DFT results

amorphous InGaO_x (In/Ga = 3/1), O atom (neighbours Ga at 1.91 Å (which has 4 O), In at 2.25 Å (5 O), In at 2.26 Å (5 O), In at 2.53 Å (6 O); 3.18 Å from the defect) at an O vacancy (charge +2; the missing O was bonded to 2 In and 2 Ga; nearest metals Ga at 2.3 Å, In at 2.3 Å, Ga at 2.4 Å, In at 2.6 Å and Ga at 3.4 Å); DFT-r2SCAN (remark: such values missed their lab check; a learned potential made the glass; includes a lasting rearrangement of the glass); ¹⁷O quadrupole coupling C_Q (eQV_zz/h) 2.83 MHz; EFG asymmetry parameter η 0.84
θ-Al2O3 (space group C2/m), interstitial H, charge -1, Cs symmetry, local vibrational mode: the 2nd highest of 3; RPBE at r²SCAN's lattice; harmonic vibrational wavenumber 1774 1/cm